First-principles data

Ca1 Ni1 Zn1 (space group Imma) by PBEsol → polycrystalline longitudinal sound velocity 4.668 km/s, speed of sound (shear waves, polycrystal) 2.387 km/s, θD from elastic constants 311.6 K
TaNiCoCu3 (space group R3m) by PBEsol → polycrystalline longitudinal sound velocity 5.310 km/s, speed of sound (shear waves, polycrystal) 2.620 km/s, θD from elastic constants 383.2 K